Computed values

ligand redistribution SiH2Cl2(g) + SiH3N(CH3)2(g) → SiHCl2N(CH3)2(g) + SiH4(g); transition-state theory with Eckart tunneling on PW6B95-D3(BJ)//ωB97X-D3(BJ) (remark: not checked against measurements; part of the path wasn't followed, so the barrier may be higher); log10 k_HPL at 100 °C (k in cm³/molecule/s): -25.5; log10 k_HPL at 200 °C (k in cm³/molecule/s): -23.5; log10 k_HPL at 300 °C (k in cm³/molecule/s): -22.1; log10 k_HPL at 400 °C (k in cm³/molecule/s): -21.1
hexagonal GaN [P6_3mc, hexagonal], wurtzite-type, sheared along [2-1-10] on (0001) with the remaining stresses relaxed to zero; r2SCAN meta-GGA; τ_true(γ = 21%): 17.0 GPa; τ_true(γ = 24.5%): 18.5 GPa; τ_true(γ = 28%): 19.4 GPa; τ_true(γ = 31.5%): 19.6 GPa; τ_true(γ = 35%): 18.9 GPa
SiO2(101) (α-cristobalite, 4.9 F/nm²), etch step (*O)3SiF + HF(g) + H2O(g) → (*O)2SiF2 + *OH + H2O(g) (HF breaking the Si-O back bond, with H2O as the proton's relay), A_cell = 1.63 nm²; r²SCAN+rVV10; newly formed Si–F bond distance in the product state: 1.58 angstrom; newly formed O–H bond distance in the product state: 0.96 angstrom
gas-phase reaction e + GeBr2 → GeBr + Br⁺ + 2e; r²SCAN-D4//ωB97X-D3(BJ) (remark: not checked against measurements); thermodynamic threshold energy at 0 K: 15.33 eV
gaseous MoClBr2⁻, quintet, anion of: dibromochloromolybdenum; ωB97X-D3(BJ); Hirshfeld charge of the molybdenum atom: 0.26 e; Hirshfeld charge of the chlorine atom: -0.43 e; algebraically smallest Hirshfeld charge of an individual bromine atom: -0.44 e; Hirshfeld charge of the most positive bromine atom: -0.40 e; Hirshfeld Nα − Nβ for the Mo atom: 3.57; Hirshfeld Nα − Nβ for the Cl atom: 0.14
the aqueous equilibrium [Rh(H2O)6]³⁺ ⇌ [Rh(OH)(H2O)5]²⁺ + H⁺; PBE0-D3(BJ)/SMD//B3LYP-D4 with 12 explicit outer waters (remark: the same calculation in ωB97M-V/SMD missed its lab check; the method's mean absolute error on like measurements is 2.2 log units); dissociation constant (pKa, 25 °C): -0.8
SiMe4 adsorbed on bare α-Al2O3(0001), coverage 0.73 per nm², intact; r²SCAN+rVV10; q_ads (Bader, net): 0.01 e; adsorbate-induced shift of the vacuum level: -0.66 eV
a-InGaZnO (In:Ga:Zn = 5:1:6), Zn atom (bonded to 4 O at 1.94 to 2.12 Å), pristine, quenched model 2; LAK on r²SCAN geometries (remark: such values missed their lab check; a learned potential made the glass; the sign means little, as η is near 1); ⁶⁷Zn quadrupolar coupling constant C_Q: 28.1 MHz
amorphous InGaZnO4 (cooled at 270 K/ps), O atom (bonded to 2 Ga and 1 Zn; 3.10 Å from the defect) at interstitial H (charge +1; as a hydroxyl; nearest metals Ga at 2.3 Å, Zn at 2.5 Å, Zn at 2.7 Å, In at 2.8 Å and In at 3.5 Å); HSE06 on r²SCAN geometries (remark: such values missed their lab check; a learned potential made the glass; includes a lasting rearrangement of the glass); ¹⁷O quadrupolar coupling constant C_Q: 5.20 MHz
SiMe3(NEt2) adsorbed on bare β-Mo2N(001), coverage 0.69 per nm², intact; rev-vdW-DF2 (remark: the surface is metastable, as it has a lower form); shortest bond from adsorbate H to surface Mo: 2.12 angstrom
reaction EtCpH* → (EtCp)* + H* on Co/Si-terminated CoSi2(110), EtCpH: 1-ethylcyclopentadiene; rev-vdW-DF2; C-H separation at the saddle point for the dissociating bond: 1.70 angstrom; rigid-slab imaginary frequency at the first-order saddle point, given as a positive number: 853 1/cm; net QTAIM charge on the adsorbate in the transition state: -2.33 e; ZPE correction to Ea,fwd: -0.16 eV
Heusler ScNi2In, J ⟂ [1-10] within the (110) surface plane, single crystal, Fuchs-Sondheimer-type diffuse surfaces with p = 0; r²SCAN + a Boltzmann size-effect model (remark: not checked against measurements; its bulk resistivity comes from a calculation that missed its lab check); electrical resistivity at T = 295 K for a square cross-section interconnect line with 5 nm width: 25.9 μΩ·cm; electrical resistivity at T = 295 K for a square cross-section interconnect line with 10 nm width: 20.5 μΩ·cm; electrical resistivity at T = 295 K for a square cross-section interconnect line with 20 nm width: 17.6 μΩ·cm
the reaction AlHI2* → AlI2* + H* on Cu(111); r²SCAN+rVV10//rev-vdW-DF2 (remark: this method puts whole depositions too far uphill); reaction energy at infinite separation of the adsorbed species: 0.13 eV
(0001) surface of β-Si3N4 with NH2 and NH coverages of 6.0 and 6.0 nm⁻², surface N atom (bonded to 2 H, and to O of the adsorbate; accepting an H bond from N; 0.6 Å above the adsorbate-free surface's top heavy atom) beside reacted atomic O (turned into H2NO (with NH2 from the slab, on Si)), surface concentration Γ = 0.67 nm⁻²; PBEsol ΔSCF on r²SCAN+rVV10 geometries (remark: its lab check passed, but had no case like this; other products may be lower; less sure, as electrons probably drifted into a level that the hole pulls down); N 1s core-electron binding energy (CEBE) from the adsorbate-free substrate's vacuum level on a scale anchored to one measured line: 404.63 eV; EB(N 1s) − EB(substrate N 1s): 4.07 eV
MoOBr2 adsorbed on Si-terminated tetragonal MoSi2(112); RPBE//rev-vdW-DF2 (remark: the same calculation in rev-vdW-DF2 missed its lab check; some starts fell apart, so it may be short-lived); chemisorption or physisorption energy (negative if bound): -2.73 eV; ΔE_form (ref. Mo(s), HBr(g), H2O(g), H2(g)): -2.32 eV
amorphous In-Ga-Zn oxide (In:Ga:Zn = 3:1:2), O atom (neighbours In at 2.08 Å (which has 4 O), In at 2.17 Å (5 O), In at 2.33 Å (6 O), In at 2.35 Å (5 O); 2.71 Å from the defect) at an O vacancy holding one H (charge +1; as H on metal; the missing O was bonded to 3 In and 1 Ga; nearest metals In at 2.0 Å, In at 2.2 Å, In at 2.3 Å, Ga at 2.8 Å and Zn at 3.2 Å); HSE06 on r²SCAN geometries (remark: such values missed their lab check; a learned potential made the glass); ¹⁷O quadrupolar coupling constant C_Q: 5.27 MHz; η (EFG): 0.29
Si-O hydrolysis of Si(OH)3-OGa(OH)2(H2O) (Ga silicate cluster) aided by H3PO4(aq), plus 3 explicit H2O, etchant conc. 1 M, proceeding associatively on a path other than the lowest found; LC-ωPBE-D3(BJ)/SMD//B3LYP-D4 (remark: this method missed its lab check; the metal has fewer neighbors than in many solids, so may react far more easily than its film; the metal may hold too few waters; forms with a further bridge, which can be much lower, were left out); ΔG‡(25 °C, largest rise from reactants or any earlier minimum): 77.6 kJ mol⁻¹
Rh adatom on a free-standing GaS monolayer containing a single top-layer S vacancy; RPBE on r²SCAN+rVV10 geometries (remark: not checked against measurements; a trap on the path costs more to leave; from below, a trap on the path costs more to leave; leaving the opening costs more); through-sheet diffusion barrier from above, starting at the landing site: 2.17 eV; energy barrier for penetration through the sheet from below, measured from the landing site: 0.34 eV
fluorine interstitial (F_i) in a-In-Ga-Zn-O with In:Ga:Zn = 2:1:3, EF at the CBM, referenced to ½F2; HISS (remark: a learned potential made the glass; not checked against measurements); standard deviation of the site-dependent formation energy for the charge state q = -1: 0.24 eV
single Mo impurity in OSG (SiCOH) with a CH3/Si ratio of 1, ground-state site in each structural model, averaged over models; DD-PBE0 on r²SCAN geometries (remark: not checked against measurements; the glass is a bond-switching model); (2+/1+) charge transition level above the VBM: 4.15 eV; (1+/0) charge transition level above the VBM: 5.32 eV
gaseous CoOBr2, name: dibromooxocobalt; r²SCAN-D4//ωB97X-D3(BJ); electronic energy difference (sextet minus quartet): 0.75 eV
an isolated pair of neutral W and Re atoms, lowest electronic state found, relative to the separate atoms; scalar-relativistic r²SCAN (remark: not checked against measurements; lacks spin-orbit coupling, which matters here); interaction energy at a separation of 1.8 Å: -1.721 eV; interaction energy at a separation of 2 Å: -3.608 eV
a-SiC:H (42 at.% H, Si40C44H60), reaction Si-Si + NH3 → Si-NH2 + H-Si of one molecule with one Si-Si bond, at one 2.21 Å bond picked as typical, with the attacked Si bonded to 1 H, 2 C and 1 Si, and the leaving Si to 3 C and 1 Si at angles of 88°, 100° and 115° to the bond, with the molecule beside it, before it reacts; r²SCAN+rVV10 (remark: the glass is a bond-switching model); Si(attacked)–Si(leaving) distance: 2.21 angstrom; r(Si_attacked–N_molecule): 4.12 angstrom; internuclear distance r from the transferred H to the N of the attacking molecule: 1.02 angstrom; leaving Si–transferred H separation: 4.34 angstrom
gaseous NiO2, name: nickel dioxide; ωB97M-V//ωB97X-D3(BJ) (remark: a ground state's spin is unsure; spin-contaminated); cation energy change on optimisation from the neutral molecule's geometry: -0.30 eV
monoclinic HfO2 [P21/c], interstitial H next to interstitial N, net spin 0 μB at charge +2 and 1 μB at charge +1, in a metastable form at charge +1; DD-r²SCAN (remark: one charge is never the lowest (negative U); the host also self-traps holes; such values missed their lab check); PL band width W(0 K) for hole capture by the +1 state: 0.55 eV
CH3C(C)CH2 on Ru(0001); r²SCAN+rVV10//rev-vdW-DF2 (remark: the same calculation in rev-vdW-DF2 missed its lab check); ΔE_form (ref. CH4(g) and H2(g)): 2.75 eV
substitutional F at the O site in a-InGaZnO with In:Ga:Zn = 1:3:2, O site coordinated by two Ga (1.84, 2.01 Å) and two Zn (1.98, 2.16 Å) in the pristine host; HSE06 hybrid DFT (remark: a learned potential made the glass; not checked against measurements; one site in one model); (1+/1-) charge transition level below the CBM: -0.53 eV
ligand redistribution NbCl5(g) + SiH2I2(g) → NbCl4I(g) + SiH2ClI(g); PBE0-D3(BJ)//ωB97X-D3(BJ) (remark: not checked against measurements); ΔH‡(298 K) relative to separated reactants on the singlet surface: 57.1 kJ mol⁻¹
N on O's site in amorphous In-Ga-Zn oxide (In:Ga:Zn = 1:1:4), at an O site originally bonded to Ga at 1.82 Å, Zn at 1.90 Å, Zn at 1.94 Å, Fermi level at the conduction band minimum, against ½N2 and ½O2; r2SCAN meta-GGA (remark: a learned potential made the glass; not checked against measurements, and a related check on crystals missed; one site in one model); ΔEf (charge +1): 5.23 eV; ΔEf (charge -1): 4.15 eV
tetragonal SrRh2As2 [I4/mmm, tetragonal], crystal structure from r2SCAN; PBEsol + Boltzmann transport with a constant mean free path (remark: not checked against measurements); transverse Lorentz-force magnetoresistance Δρ/ρ (mean over three axes, B × MFP = 100 T nm): 0.91 %; transverse Lorentz-force magnetoresistance Δρ/ρ (mean over three axes, B × MFP = 1000 T nm): 32 %; orbital Δρ∥/ρ0 averaged over three axes at Bℓ = 100 T·nm: 0.30 %; orbital Δρ∥/ρ0 averaged over three axes at Bℓ = 1000 T·nm: 10 %
Y-doped tetragonal (P42/nmc) Hf0.5Zr0.5O2 with Y on 12.5% of cation sites and compensating vacancies on 3.12% of O sites, film constrained in plane to the (001) net of the polar phase, biaxially strained by -2%, own lowest-energy orientation, alloy modeled by one Hf14Zr14Y4O62 SQS; r2SCAN meta-GGA (remark: the same calculation in r2SCAN+rVV10 missed its lab check; the tetragonal cell is distorted, and is tetragonal only on average); εr^S (static, mean): 30.3; static εr normal to the film (constant strain, C4 axis along the film normal): 23.3; lowest principal clamped static permittivity ε^S: 23.1; intermediate principal static dielectric constant (strain-clamped): 32.2; largest principal low-frequency dielectric constant, clamped (fixed strain): 35.4
reaction star-C4* → CCC* + C* on Si-terminated MnP-type RhSi(011) (axes b < a < c), star-C4: three bare carbon atoms around a fourth; r²SCAN+rVV10//rev-vdW-DF2 (remark: not checked against measurements); reaction energy at infinite separation of the adsorbed species: -0.47 eV